compound & symmetry & case & method & remark & result \\
\hline
MgNb$_{2}$Ir$_{3}$ & P4/mmm, no. 123 & - & DFT-PBEsol & without LO-TO splitting & top optical phonon 314 cm-1 \\
(11$\bar{2}$0) Sc$_{2}$SbTe surface & P6$_{3}$/mmc, no. 194 & film 8.2 angstroms in thickness & DFT-r2SCAN & - & surface energy 0.91 J/m2 \\
Bi3Sb2Te2 & C2/m & (110) surface, 8.5 Å film & BEEF-vdW & - & density of states within about 0.2 eV of the Fermi level 0.376 states/eV per atom \\
TiMo2Al8 & Cm & Cr substituting for Mo (next to 12 Al), 1 in 10 & DFT-r2SCAN & - & lattice constant a 9.224 Å; lattice constant b 3.706 Å; lattice constant c 9.926 Å; mean distance from the doped site to its 12 nearest neighbours 2.754 Å; change in volume per atom -0.454 % \\
In$_{7}$P$_{5}$Sb$_{2}$ & R3m, no. 160 & neutral In monovacancy ($\mathrm{V_{In}}$) (site 2 of 7), 42-atom supercell, referenced to the pure elements & N12 & doubtful: it includes the strain energy of another functional's geometry & defect formation energy 3.94 eV \\
In4NPAs2 & Pm & Sb substituting for P, 1 in 4 & r²SCAN+D4 & - & substitution energy 0.95 eV \\
WMo5Ir4Pt2 & Pmm2 & - & MS-B86bl & - & density of states within about 0.4 eV of the Fermi level 0.625 states/eV per atom \\
Hf4CN & Cmmm & (010) surface, 7.5 Å film & DFT-r2SCAN & - & surface energy 2.35 J/m2 \\
Nb$_{4}$Al$_{2}$CN & P$\bar{3}$m1, no. 164 & Nb-site Ta ($\mathrm{Ta_{Nb}}$) (next to 3 C), 1/16 substitution & PET-OMAD-S (machine-learned potential) & - & substitution energy -0.06 eV \\
GeC & P-6m2 & (11-20) surface, 8.0 Å film & vdW-DF2 & - & work function 4.96 eV \\
ZrMoN$_{2}$ & P$\bar{6}$m2, no. 187 & N-site P ($\mathrm{P_{N}}$) (next to 3 Mo and 2 Zr), 1/16 substitution & HISS & - & density of states within about 0.4 eV of the Fermi level 0.253 states/eV per atom \\
PuOsB2 & Pnma & - & DFT-HSE06 & - & density of states within about 0.4 eV of the Fermi level 0.196 states/eV per atom; spin polarisation near the Fermi level 28.73 %; largest spin moment on one atom 4.150 μB \\